First-principles data

MgSc2Ga (space group Fm-3m) / SevenNet-l3i5 (machine-learned potential) / ΔH<sub>f</sub> -0.3 eV/atom
Be₂HgS₄Zn (space group P3m1, no. 156) / r2SCAN (remark: without LO-TO splitting) / maximum zone-center phonon frequency (no LO-TO splitting) 617 cm-1
Al<sub>3</sub>InMg<sub>2</sub>O<sub>8</sub> (space group R-3m) / PBEsol / wavenumber of the lowest-lying optical phonon at the Brillouin zone centre (negative if imaginary) 143.7 cm-1 / mean electronic dielectric constant ε<sub>∞</sub> 3.388 / average κ<sub>L</sub> at room temperature 21.04 W m⁻¹ K⁻¹ / phonon thermal conductivity perpendicular to the c-axis at room temperature 18.27 W m⁻¹ K⁻¹ / lattice thermal conductivity κ<sub>L</sub> along c at room temperature 26.58 W m⁻¹ K⁻¹ / average lattice thermal conductivity of the isotopically pure crystal at room temperature 21.21 W m⁻¹ K⁻¹
AgAuN4Te2 (space group P-1) / rVV10 / atomic volume 26 Å³/atom